Simulation summary

With MACE-MPA-0 (machine-learned potential), we obtain for Mg2CdCo4O7 in R3m, #160 a Hill-averaged shear modulus GH of 39.07 GPa, an E_Hill of 106.5 GPa, an elastic stiffness constant C11 of 194.8 GPa, an elastic stiffness constant C12 of 101.6 GPa, an elastic stiffness constant C13 of 87.79 GPa and an elastic stiffness constant C33 of 225.5 GPa.